At the DFT-PBEsol level, a film with its surfaces parallel to the (001) planes of CuSn$_{2}$ (~12 Å thick) shows a length of lattice vector a of 4.008 angstrom, a b-axis lattice constant of 5.333 angstrom, a mean nearest-neighbor separation of 2.676 angstrom and a thickness between the outermost atoms of 10.09 angstrom.